r2SCAN+rVV10 gives SiF4 on Ge(100)-(2×1) with each dimer atom capped by a single H (0.78 intact molecules per nm²) a shortest nonbonded distance from adsorbate Si to surface H of 3.02 Å and a largest change in Si-F bond length on adsorption of 0.005 Å.